DFT results

An O atom (in C9H21O3Ti; bonded to C and Ti) of the adsorbed product of the step Ti(OiPr)4 → Ti(OiPr)3* + OiPr* on adsorbate-free wurtzite-type ZnO(10-10) (coverage 0.75 per nm²) was studied in HSE06 ΔSCF on r2SCAN+rVV10 geometries (remark: not checked against measurements; the product may have lower forms), where its O 1s CLS relative to the O bonded to C and Ti in gas-phase titanium(IV) isopropoxide, Ti(OiPr)4 equals 0.81 eV.
An O atom (in C5HF4O2; bonded to C, and to 3 Ti of the surface; one of 2 alike) of reacted hexafluoroacetylacetone (enol) (split into C5HF4O2 (on Ti), 2 × F (on Ti) and H (on Ti)) on bare (0001)-oriented titanium surface (coverage 0.84 per nm²) was studied in r2SCAN ΔSCF on r2SCAN+rVV10 geometries (remark: not checked against measurements; other products may be lower), where its core-level O 1s binding-energy shift (relative to O bonded to C in gaseous Hhfac, after adding the adsorbate-free surface's work function) equals -1.65 eV, its initial-state part of the O 1s shift (relative to O bonded to C in gaseous Hhfac, after adding the adsorbate-free surface's work function) equals 0.98 eV and its final-state (screening) part of the O 1s shift (relative to O bonded to C in gaseous Hhfac, after adding the adsorbate-free surface's work function) equals -2.63 eV.
Within PBEsol ΔSCF on r2SCAN+rVV10 geometries, an O atom (in C2CoNO3; bonded to N) of reacted Co(CO)3(NO) (split into C2CoNO3 (on Ir) and CO (on Ir)) on bare Ir(111) (coverage 0.98 per nm²) (remark: not checked against measurements; other products may be lower) is found to have an O 1s binding energy shift relative to O bonded to N in gas-phase Co(CO)3(NO) (work function of the adsorbate-free surface added) of -3.30 eV.
Within PBEsol ΔSCF on r2SCAN+rVV10 geometries, an O atom (bonded to C) of intact adsorbed CO on hydroxylated monoclinic ZrO2(-111) surface (4.5 bridging OH/nm²) (coverage 0.75 per nm²) (remark: not checked against measurements; less sure, as electrons probably drifted into a level that the hole pulls down) is found to have an O 1s core-level shift (CLS) from the line of O bound to C in gas-phase CO of -2.64 eV.
Within r2SCAN ΔSCF, Zr(Ga)-Zn(Ga) in β-gallia (C2/m) (charge 0, on the Ga site with 6 O at 1.94 to 2.07 Å, atom: O with 1 Ga at 1.83 Å, 1 Zr at 1.97 Å and 1 Zn at 2.09 Å, 2.0 Å from the defect) (remark: such values missed their lab check) is found to have an O 1s binding energy shift with respect to the corresponding site in the pristine bulk of -0.06 eV, an O 1s binding energy minus its site-averaged value in the defect-free lattice of -0.28 eV, an initial-state contribution to the O 1s core-level shift relative to the same site in the perfect crystal of 0.06 eV and a screening contribution to the O 1s binding-energy shift with respect to the corresponding site in the pristine crystal of -0.12 eV.
K on Sn's site next to Y on Sn's site in alpha-SnO (P4/nmm) (charge 0, atom: O with 2 Sn at 2.14 to 2.15 Å, 1 Y at 2.15 Å and 1 K at 2.65 Å, 2.1 Å from the defect) was studied in r2SCAN ΔSCF (remark: such values missed their lab check), where its O 1s core-level shift relative to the perfect crystal equals -0.37 eV, its O 1s initial-state CLS vs. defect-free bulk equals -0.68 eV and its final-state contribution to the O 1s core-level shift relative to the perfect crystal equals 0.31 eV.
An O atom (bonded to 2 Si at 1.61 to 1.65 Å with an angle of 148°; 2.2 Å from the defect's centre; 1.1 Å into the amorphous SiO2 from the Si0.5Ge0.5/SiO2 interface at the channel's upper face) at an O vacancy (charge 0; 0.1 Å into the amorphous SiO2 from the Si0.5Ge0.5/SiO2 interface at the channel's upper face) in a stack of HfO2 with an interfacial layer of SiO2 on Si0.5Ge0.5(001) strained to match silicon was studied in HSE06 ΔSCF (remark: atoms' shifts narrowly missed their lab check; one small model of the interface; the alloy is an ordered stand-in), where its O 1s XPS chemical shift from the mean line inside the amorphous SiO2 on the top face of the channel in the defect-free stack equals -0.66 eV.
A surface O atom (bonded to 3 La, and to C of the adsorbate; 0.5 Å above the adsorbate-free surface's top heavy atom) beside intact adsorbed acetic acid on bare hexagonal La2O3(0001) (coverage 0.83 per nm²) was studied in HSE06 ΔSCF on r2SCAN+rVV10 geometries (remark: its lab check passed, but had no case like this; the substrate's O line converged slowly; at best metastable, as a reacted form is lower; a little less sure, as it converged slowly), where its ΔEB(O 1s) relative to the substrate line equals 2.14 eV.
An O atom (neighbours Zn at 1.87 Å (which has 3 O), Zn at 1.99 Å (4 O), Zn at 2.00 Å (4 O), Zn at 2.03 Å (4 O); 2.8 Å from the defect) at an O vacancy (charge +2; the missing O was bonded to 1 In and 3 Zn; nearest metals Zn at 1.6 Å, Zn at 2.2 Å, Zn at 2.2 Å, In at 3.2 Å and In at 3.3 Å) in a-In-Zn-O (cation ratio In:Zn = 1:2) was studied in LAK ΔSCF on r2SCAN geometries (remark: not checked against measurements; a learned potential made the glass; includes a lasting rearrangement of the glass; without the cell's charged background, about 0.2 eV higher per unit of positive charge), where its core-electron binding energy shift ΔCEBE of O 1s from the O mean in the defect-free film equals 1.00 eV.
An O atom (neighbours In at 2.05 Å (which has 5 O), In at 2.13 Å (6 O), In at 2.17 Å (6 O)) in a-In-Ga-O (cation ratio In:Ga = 2:1) (defect-free, quenched sample 6) was studied in r2SCAN ΔSCF (remark: not checked against measurements; a learned potential made the glass), where its core-electron binding energy shift ΔCEBE of O 1s from the O mean in the defect-free film equals -0.23 eV.
Within PBEsol ΔSCF on r2SCAN geometries, the Ni(Al) defect in rhombohedral lanthanum aluminum oxide (R-3c) (charge +1, atom: O with 1 Ni at 1.88 Å, 1 Al at 1.98 Å and 4 La at 2.50 to 2.90 Å, 1.9 Å from the defect) (remark: such values missed their lab check; less sure, as charge may have moved towards the hole) is found to have an O 1s core-level shift relative to the perfect crystal of 0.15 eV.
An O atom (neighbours Ga at 1.84 Å (which has 4 O), Zn at 1.90 Å (4 O), Zn at 1.91 Å (4 O); 3.25 Å from the defect) at an O vacancy (charge 0; the missing O was bonded to 2 In and 1 Ga; nearest metals In at 1.3 Å, In at 1.8 Å, Ga at 2.9 Å, Zn at 3.3 Å and Zn at 3.5 Å) in amorphous In-Ga-Zn oxide (In:Ga:Zn = 1:3:2) was studied in r2SCAN ΔSCF (remark: not checked against measurements; a learned potential made the glass), where its core-electron binding energy shift ΔCEBE of O 1s from the O mean in the defect-free film equals -0.09 eV.